Ga_In in Ba4ZnIn2 (space group I4/mmm) (1-in-8 replacement) was studied in r²SCAN+SOC, where its density of states N(E) averaged over approximately E_F ± 0.4 eV equals 0.881 states/eV per atom.